First-principles data

We ran DFT (PBEsol) on Co2FeGe2Mn (space group P21/c) (2/2 superlattice) and found that its net magnetic moment is 1.00 μB per atom. When ordered HgSe0.5S0.5 (space group P-4m2) (3/3 superlattice) is calculated with DFT (PBEsol), the bulk modulus is 55 GPa.